## tetragonal Ta-Ru-Rh-Ga compound TaRuRhGa (I4̄m2, No. 119), Zn at the Ga position (Zn_Ga), on 1 of 8 sublattice sites
DFT-r2SCAN results
ΔE_sub: 0.29 eV